DFT results

| crystal | system | method | molar entropy at 298 K and 1 bar referenced to the isolated reactants [J/(mol K)] | Ni–H distance for the extra bond between the two reactants [Å] | Mayer bond order of the extra nickel–hydrogen bond connecting the two reactant fragments | net charge of the first reactant fragment from Hirshfeld population analysis [e] | α minus β electron population on the first reactant's atoms |
|---|---|---|---|---|---|---|---|
| gas-phase adduct of NiCl2 with SiH4 preceding the silylation step that forms Ni(SiH3)Cl and HCl | triplet state | ωB97X-D3(BJ) | -95.7 | 1.78 | 0.28 | -0.17 | 1.92 |